First-principles data

At the HSE06 on r²SCAN geometries level, the metal atom (of those within 4 Å) whose 1s level changes most at interstitial H (charge +1) in amorphous 3:2:1 indium-gallium-zinc oxide (remark: such values missed their lab check, which had only other elements; a learned potential made the glass; some sites include a lasting rearrangement of the glass) shows a mean abs(C_Q) of ¹¹⁵In over 12 sites where the atom is In of 269 MHz, a smallest ¹¹⁵In NMR quadrupolar coupling magnitude C_Q among 12 sites where the atom in question is indium of 112 MHz, a ¹¹⁵In C_Q magnitude (max. of 12 In sites) of 431 MHz and a site-to-site variation in the absolute ¹¹⁵In quadrupole coupling constant C_Q (1σ, 12 indium sites) of 100 MHz. At the HSE06 level, the C vacancy near the interface of a SiO2 layer on 4H-SiC(1-100) (interface 2, 5.6 Å deep in SiC (4H polytype), site with Si coordination number 4) (remark: one site in one model) shows a total spin magnetization in charge state +1 of 1 μB, a minimum Si–Si distance across the vacancy (q = +1) of 3.01 Å and a largest Hirshfeld atomic magnetic moment, on Si, in charge state +1 of 0.20 μB.